Task: estimate the DFT (PBEsol) result for C15 YCo2.
Answer: DOS within ~0.4 eV of E_F 1.245 states/eV per atom, near-E_F spin polarization -46.69 % and largest atomic spin magnetic moment 1.034 μB

Task: estimate the TASK result for the neutral point defect V_P in HgP2 (P-3m1) (periodic cell with 27 atoms).
Answer: DOS within ~0.4 eV of E_F 0.190 states/eV per atom

Q: What does DFT-LDA give for the neutral point defect V_Sb (site 1 of 2) in Sn4Sb3Te (Cmmm) (periodic cell with 32 atoms)?
A: The DOS within ~0.4 eV of E_F is 0.464 states/eV per atom.

Q: What does LDA (VWN) give for Sr2Pt3Al4Ge (P-4m2)?
A: The DOS within ~0.4 eV of E_F is 0.497 states/eV per atom.